Task: estimate the r2SCAN ΔSCF on HSE06 geometries result for a Hf atom (bonded to 5 O at 2.02 to 2.44 Å and 1 Hf at 3.73 Å; 2.1 Å from the defect's centre; 1.5 Å into the monoclinic HfO2 from the interface) at an O vacancy (charge -2; 1.8 Å into the monoclinic HfO2 from the interface) in a stack of (001)-oriented monoclinic HfO$_{2}$ on amorphous SiO$_{2}$ (remark: atoms' shifts narrowly missed their lab check; one small model of the interface; the frozen core made Hf's shifts 21% too large in test molecules).
Answer: shift in the hafnium 4f binding energy from its average in the interior of the monoclinic HfO$_{2}$ in the structure without the defect -1.65 eV

Q: What does r2SCAN ΔSCF on HSE06 geometries give for a Hf atom (bonded to 6 O at 1.99 to 2.71 Å; 2.2 Å from the defect's centre; 0.7 Å into the amorphous HfO2 from the interface) at an O vacancy (charge +2; 0.3 Å into the amorphous Al2O3 from the interface) in a stack of amorphous HfO2 on amorphous Al2O3 (remark: atoms' shifts narrowly missed their lab check; one small model of the interface; includes a wider rearrangement of the stack; atoms move off their sites; the defect has rebonded away from its first site; the frozen core made Hf's shifts 21% too large in test molecules; not converged with the cell's size)?
A: The Hf 4f XPS peak shift toward higher binding energy from the average position inside the amorphous HfO$_{2}$ before the defect is introduced is 0.84 eV.

Q: What does r2SCAN ΔSCF give for a Hf atom (bonded to 6 O at 2.00 to 2.31 Å and 1 F at 2.08 Å; bonded to the added F; 3.2 Å into the amorphous HfO2 from the electrode's outer plane) at interstitial F (2.5 Å into the amorphous HfO2 from the electrode's outer plane) in a stack of amorphous HfO2 between TiN(001) electrodes with 5.2 more O per nm² (remark: atoms' shifts narrowly missed their lab check; one small model of the interface; the stack has a lower, rebuilt form; includes a wider rearrangement of the stack; atoms move off their sites; the shift's zero is unsure by a few tenths of an eV; the frozen core made Hf's shifts 21% too large in test molecules)?
A: The Hf 4f core-level shift (CLS) referenced to the average binding energy 3 to 5.5 Å from the metal in amorphous HfO$_{2}$ with the defect absent is -0.11 eV.

Q: What does HSE06 ΔSCF on r2SCAN geometries give for H$_{i}$-Al$_{Hf}$ in monoclinic HfO$_{2}$ [P2$_{1}$/c, no. 14] (charge -2, atom: Hf with 7 O at 2.07 to 2.32 Å and 1 H at 2.12 Å, 2.1 Å from the defect) (remark: such values missed their lab check, which had only other elements; the frozen core may make Hf's shifts 10 to 20% too large)?
A: The Hf 4f core-level shift relative to the perfect crystal is -0.71 eV.